crystal	system	method	remark	stable charge state at the a-InGaZnO4 VBM [e]	stable charge state at the CBM of amorphous InGaZnO4 [e]
near-interfacial V_O defect with one S atom added, a-SiO2 on a-InGaZnO4, model #2	a-InGaZnO4 side of interface 2, d = 1.3 Å	r²SCAN	one site in one model; shallow levels aren't counted; includes a wider rearrangement of the stack; its depth differs with its charge	4	0.00
near-interfacial V_O defect with one N atom added, a-Al2O3 on a-InGaZnO4	a-Al2O3 side of interface 1, d = 1.2 Å	HSE	one site in one model; shallow levels aren't counted; includes a wider rearrangement of the stack	4	-1